First-principles data

AuPt5Ca6 (Immm), (001)-oriented surface, 7.3 Å thick film
functional: hybrid DFT (HSE06)
remark: doubtful
work function: 3.08 eV

Zn3Cd3S2SeTe3 (Cm)
functional: Stillinger-Weber (force field)
bulk modulus: 62 GPa

ReMoTaSe6, As substituting for Se (next to 1 Mo and 2 Re) in a sheet, site fraction 1/18
functional: DFT (PBEsol)
remark: doubtful: the moment doesn't fit the electron count, so bands are partly filled on this k-mesh
net spin moment of the cell: 0.723 μB
largest spin moment on one atom: 0.093 μB

CeSi2 (I41/amd), Al substituting for Si, site fraction 1/20
functional: DFT (PBEsol)
substitution energy: 0.42 eV

AuPb2I7 (P-1), neutral interstitial I, 30 atoms per supercell, pure elements as reference
functional: hybrid DFT (HSE06)
remark: doubtful: it includes the strain energy of another functional's geometry
formation energy: 1.00 eV

BiSr2SbO4BrCl (Pm)
functional: hybrid DFT (HSE06)
calculated band gap: 4.53 eV

Ga2RuY6 (P31m), neutral Ru-on-Y antisite defect (12-fold site), 27 atoms per supercell, pure elements as reference
functional: DFT (PBEsol)
formation energy: 0.75 eV

ZnMg2O3 (P2/m)
functional: DFT (PBEsol)
bulk modulus: 169 GPa